Calculated properties

r2SCAN+U run on LaTi₁₁O₂₀ (space group P1̄, triclinic) finished: me* = 24.00 m0
DFT (r2SCAN) run on Rb₂CoH₅ (space group P4/mmm, tetragonal) finished: me* = 0.82 m0
r2SCAN+U run on BaYFe₂O₅ (space group P4/mmm, tetragonal) finished: me* = 7.60 m0
r2SCAN+U run on tavorite lithium vanadium fluorophosphate finished: me* = 33.00 m0
DFT (r2SCAN) run on Na2CeNpS4 (space group P2/m) finished: me* = 1.20 m0
r2SCAN+rVV10 run on Li₂CaSnBr₆ (space group R3, rhombohedral) finished: me* = 1.20 m0
DFT (r2SCAN) run on Fr₄Pd(PO₄)₂ (space group P1̄, triclinic) finished: me* = 42.00 m0
r2SCAN+U run on Ac₂NiO₄ (space group I4/mmm, tetragonal) finished: me* = 0.50 m0
DFT (r2SCAN) run on BaZn₂As₂ (space group P3̄m1, trigonal) finished: me* = 0.14 m0
r2SCAN+U run on FeSnSbO₆ (space group P4₂nm, tetragonal) finished: me* = 5.30 m0
DFT (r2SCAN) run on Rb₂NaAsF₆ (space group Fm3̄m, cubic) finished: me* = 1.40 m0
r2SCAN+rVV10 run on Fr2RbScI6 (space group Fm-3m) finished: me* = 2.60 m0
DFT (r2SCAN) run on AuCrSe₂ (space group R3̄m, rhombohedral) finished: me* = 0.69 m0
r2SCAN+U+rVV10 run on Rb₃NaFe₂Cl₈ (space group C2/m, monoclinic) finished: me* = 25.00 m0
DFT (r2SCAN) run on HfTiPd₂Sn₂ (space group Pm, monoclinic) finished: me* = 0.81 m0
r2SCAN+rVV10 run on Rb₃UPu₃S₈ (space group R3̄m, rhombohedral) finished: me* = 7.60 m0
DFT (r2SCAN) run on Rb₂GdGaSi₄O₁₂ (space group C2/c, monoclinic) finished: me* = 0.55 m0
r2SCAN+rVV10 run on Ag₆TaNbTe₈ (space group P4̄m2, tetragonal) finished: me* = 1.20 m0
r2SCAN+rVV10 run on CuAuGa₂Te₄ (space group I4̄, tetragonal) finished: me* = 0.05 m0
r2SCAN+rVV10 run on LiN₃O₄·2H₂O (space group C2/c, monoclinic) finished: me* = 20.00 m0
r2SCAN+rVV10 run on NaZnGaBr₄ (space group P2₁/m, monoclinic) finished: me* = 0.64 m0
r2SCAN+rVV10 run on PdTeO₃ (space group P2₁/m, monoclinic) finished: me* = 0.66 m0
r2SCAN+rVV10 run on K₃Ce₂NpSe₆ (space group C2/m, monoclinic) finished: me* = 3.90 m0
r2SCAN+U run on jacobsite (Mn ferrite) finished: me* = 1.70 m0